Formula & Symmetry & Method & Result \\
\hline
monoclinic IrInSe$_{3}$ & C2/m, #12 & r2SCAN+rVV10 & ΔE$_{f}$ -0.47 eV atom⁻¹ \\
orthorhombic Al$_{4}$CuPdSr$_{2}$ & Amm2, #38 & r²SCAN & ε$_{1}$ at 633 nm -2.8; ε$_{2}$ at 633 nm 10 \\